Calculated properties

## anti-Ruddlesden-Popper Sr4Sb2O (I4/mmm)
SevenNet-l3i5 (machine-learned potential) results
K_0: 38 GPa